Calculated properties

hybrid DFT (HSE06) run on silicon dangling bond with two Si neighbors and one O neighbor, near the interface between Si(001) and Al2O3, 0.6 Å into the Si from interface 1, the upper (001) face of Si against Al2O3, total charge 0, reaction: among the atoms of Si-H + HCl, a step that breaks Si-H and O-H and forms Si-Cl, Al-O and H-H (remark: one path at one site in one model; a more direct path may be much lower; not checked against measurements) finished: transition-state energy ETS referenced to the isolated neutral passivated dangling bond and HCl(g) = 1.38 eV
r²SCAN+rVV10 run on threefold-coordinated As with a dangling bond, bonded to one As, one Ga and one In, near the interface of Al2O3 on the As-terminated In0.5Ga0.5As(001) surface, 1.3 Å into the In0.5Ga0.5As from interface 1, the upper As-terminated (001) face of In0.5Ga0.5As against Al2O3, total charge 0, reaction: among the atoms of As-H + HCl, a step that breaks As-H and As-H and forms H-H (remark: one path at one site in one model; a more direct path may be much lower; not checked against measurements) finished: transition-state energy ETS referenced to the isolated neutral passivated dangling bond and HCl(g) = 0.66 eV